crystal & space group & case & theory & surface energy σ [J m⁻²] \\
\hline
TiNbRuAl2 & I4mm & (110) surface, 4.3 Å film & GGA-PBEsol & 1.9 \\
CoPtSi2 & Pmn21 & (100) surface, 5.1 Å film & GGA-PBEsol & 2.1 \\